First-principles data

optB88-vdW//rev-vdW-DF2 predicts that the elementary step CH3CH2CH2* + * → CH3CHCH2* + H* on CoSi2(111) with Si termination (remark: the same calculation in rev-vdW-DF2 missed its lab check) has an activation barrier from the adsorbed reactant of 1.22 eV. HSE06-D3(BJ)//r²SCAN+rVV10 predicts that the etch step (*O)2TiF2 + H2O(g) → (*O)TiF2(OH) + *OH (H2O breaking the Ti-O back bond; once the site has reacted with 1 HF; Ti in place of the reacting Si atom; the site also has a dative bond to *OH) on single-silanol-terminated (101) surface of α-cristobalite SiO2 with a hydroxyl density of 4.9 nm⁻² (in-plane cell area of 1.63 nm²) has a calculated gap of the thin slab with its surface states (before the step) of 6.01 eV, a highest occupied level of the slab (before the step, relative to vacuum) of -9.24 eV, a lowest unoccupied level of the slab (before the step, relative to vacuum) of -3.23 eV and a calculated gap of the thin slab with its surface states (with the products adsorbed) of 5.34 eV. transition-state theory on PBE0-D3(BJ) predicts that the gas-phase reaction AlH3 + NH3 → AlH2(NH2) + H2 (remark: not checked against measurements; the barrier from the reactants' complex may be much higher) has a log10 of the rate per molecule in s⁻¹ under 100 Pa of the co-reactant (200 °C) of 4.2, a log10 of the rate per molecule in s⁻¹ under 100 Pa of the co-reactant (300 °C) of 4.1 and a log10 of the rate per molecule in s⁻¹ under 100 Pa of the co-reactant (400 °C) of 4.0. harmonic transition-state theory on RPBE//rev-vdW-DF2 gives the elementary step AlH3(N(CH3)3)* → AlH2(N(CH3)3)* + H* over the W(110) slab (remark: it probably has a faster way to split) a log10 of the forward rate constant in s⁻¹ (200 °C) of 12.3, a log10 of the forward rate constant in s⁻¹ (300 °C) of 12.5, a log10 of the forward rate constant in s⁻¹ (400 °C) of 12.6, a log10 of the backward rate constant in s⁻¹ (300 °C, per site at unit coverages) of 10.8 and a log10 of the reaction probability per collision from the gas (300 °C) of 0.0. r²SCAN+rVV10 gives a Cl atom (bonded to Si of the surface) of reacted SiH2Cl2 (split into ClH2Si (on Si) and Cl (on Si)) on bare Si(100) p(2×2) surface with tilted dimers (adsorption density 0.85 nm⁻²) (remark: other products may be lower) a bond length Cl-Si (to the surface) of 2.08 Å and a height above the adsorbate-free surface's top heavy atom of 1.7 Å. HSE gives tungsten substituting for hafnium in monoclinic HfO2 (space group P2_1/c, no. 14) (N↑ − N↓ equivalent to 2 μB at q = -2 and 1 μB at q = -3, higher-lying local minimum at q = -3) (remark: one charge is never the lowest (negative U); the same atoms are lower as another defect; one charge would lose its carrier to a band) a transition level above valence band (-2/-3) of 5.73 eV and a transition level below conduction band (-2/-3) of -0.01 eV. HSE06 on r²SCAN geometries predicts that an In atom (bonded to 5 O; 2.85 Å from the defect) at interstitial H (charge -1; as a hydroxyl; nearest metals In at 2.5 Å, In at 2.6 Å, Zn at 2.6 Å, Zn at 2.8 Å and In at 2.9 Å) in a-In–Ga–Zn–O with cation ratio In:Ga:Zn = 1:1:2 (remark: such values missed their lab check, which had only other elements; a learned potential made the glass; metals trap two of the electrons, and in HSE06 such forms are almost never as stable as charge +1) has a quadrupole coupling C_Q of ¹¹⁵In of -363 MHz. r²SCAN on HSE06 geometries predicts that aluminum substituting for silicon in zircon-type HfSiO4 (charge 0, spin 1/2, about Cs symmetry, nucleus: O with 1 Si at 1.63 Å and 2 Hf at 2.12 to 2.27 Å, 2.8 Å from the atom with the most spin, mean of 2 alike) (remark: a lower, rearranged state exists) has a quadrupole coupling eQVzz/h of ¹⁷O of -2.44 MHz and a net spin on the atom (in its Voronoi cell) of 0.027 electrons.